Computed values

* P4As (space group I4/mmm, tetragonal): LAK electronic DOS in a window of about ±0.2 eV centered on the Fermi energy 0.332 states/eV per atom
* TaNi3 (space group Pmmn, orthorhombic), -3.6% uniaxial strain along [001]: GGA-PBEsol electronic DOS in a window of about ±0.2 eV centered on the Fermi energy 0.618 states/eV per atom, energy difference ΔE with respect to the unstrained lattice 14.74 meV atom⁻¹, uniaxial tensile stress (negative in compression) -11.07 GPa
* AgCo2Ni (space group Pmm2, orthorhombic), on the lattice of RhCo2Ni: r²SCAN electronic DOS in a window of about ±0.2 eV centered on the Fermi energy 0.849 states/eV per atom, mean magnitude of the group velocity on the Fermi surface 2.989 10⁵ m/s, spin polarization near the Fermi level -68.24 %, maximum local spin moment 1.972 Bohr magnetons
* PbCuO2 (space group P4/nmm, tetragonal), +0.8% biaxial strain in the (001) plane: rev-vdW-DF2 electronic DOS in a window of about ±0.2 eV centered on the Fermi energy 0.263 states/eV per atom, energy difference ΔE with respect to the unstrained lattice 1.342 meV atom⁻¹, mean in-plane stress σ_∥ (positive = tensile) 1.843 GPa
* Cu2In (space group P63/mmc, hexagonal), on the lattice of Au2In: GGA-PBE electronic DOS in a window of about ±0.2 eV centered on the Fermi energy 0.323 states/eV per atom
* La2CuAl (space group P4/mmm, tetragonal): rSCAN electronic DOS in a window of about ±0.2 eV centered on the Fermi energy 0.789 states/eV per atom, mean magnitude of the group velocity on the Fermi surface 3.533 10⁵ m/s
* NiAuIn (space group P3m1, trigonal): GGA-PBE electronic DOS in a window of about ±0.2 eV centered on the Fermi energy 0.512 states/eV per atom
* CrFeNiZn (space group P4mm, tetragonal): PW91 electronic DOS in a window of about ±0.2 eV centered on the Fermi energy 0.936 states/eV per atom, mean magnitude of the group velocity on the Fermi surface 2.362 10⁵ m/s, spin polarization near the Fermi level -23.18 %, maximum local spin moment 3.329 Bohr magnetons